Computed values

Within r2SCAN meta-GGA, CdZnSeTe in R3m (+1.6% biaxial strain in the (10-10) plane) is found to have a unit-cell parameter a of 4.304 angstrom, a c-axis length of 21.53 angstrom, a ρ of 5.463 g/cm³, an average nearest-neighbour interatomic distance of 2.565 angstrom, a shortest bond length from Se to its first coordination sphere of 2.467 angstrom and a longest center-to-vertex distance in the Se coordination polyhedron of 2.678 angstrom.

Within r2SCAN meta-GGA, K2NaO8V in I-42m is found to have a unit-cell parameter a of 6.608 angstrom, a c-axis length of 7.236 angstrom, a ρ of 2.944 g/cm³ and an average nearest-neighbour interatomic distance of 1.772 angstrom.

Within r²SCAN+D3(BJ), Ga2S3TeTl2 in P3m1 (1 GPa) is found to have a unit-cell parameter a of 3.874 angstrom, a c-axis length of 15.99 angstrom, a ρ of 6.165 g/cm³, an average nearest-neighbour interatomic distance of 2.541 angstrom, a shortest bond length from Ga to its first coordination sphere of 2.420 angstrom and a longest center-to-vertex distance in the Ga coordination polyhedron of 2.610 angstrom.

BN3Zr4 in Pm-3m was studied in r2SCAN meta-GGA, where its unit-cell parameter a equals 4.656 angstrom, its ρ equals 6.872 g/cm³ and its average nearest-neighbour interatomic distance equals 2.328 angstrom.

rutile-type O2Zr (+3% (001) biaxial strain) was studied in r2SCAN meta-GGA, where its unit-cell parameter a equals 5.016 angstrom, its c-axis length equals 3.204 angstrom, its ρ equals 5.077 g/cm³, its average nearest-neighbour interatomic distance equals 2.112 angstrom, its shortest bond length from O to its first coordination sphere equals 2.112 angstrom and its longest center-to-vertex distance in the O coordination polyhedron equals 2.170 angstrom. In the lab, unstrained O2Zr (phase not stated) shows a density of 6.1 g/cm³ (ceramic, hot isostatically pressed).

W2IrNi in Pmm2 (-1.5% uniaxial strain along [100]) was studied in r2SCAN meta-GGA, where its unit-cell parameter a equals 2.686 angstrom, its b-axis lattice constant equals 4.360 angstrom, its c-axis length equals 4.777 angstrom, its ρ equals 18.36 g/cm³, its average nearest-neighbour interatomic distance equals 2.666 angstrom and its shortest bond length from W to its first coordination sphere equals 2.656 angstrom.

HfS in I41md (-1% (001) biaxial strain) was studied in r2SCAN meta-GGA, where its unit-cell parameter a equals 3.364 angstrom, its c-axis length equals 11.94 angstrom, its ρ equals 10.35 g/cm³, its average nearest-neighbour interatomic distance equals 2.582 angstrom, its shortest bond length from Hf to its first coordination sphere equals 2.582 angstrom and its longest center-to-vertex distance in the Hf coordination polyhedron equals 2.599 angstrom.

CoNiRuW in Pmmm (+1% (001) biaxial strain) was studied in r2SCAN meta-GGA, where its unit-cell parameter a equals 3.672 angstrom, its b-axis lattice constant equals 3.718 angstrom, its c-axis length equals 3.696 angstrom, its ρ equals 13.24 g/cm³, its average nearest-neighbour interatomic distance equals 2.605 angstrom and its shortest bond length from Ni to its first coordination sphere equals 2.605 angstrom.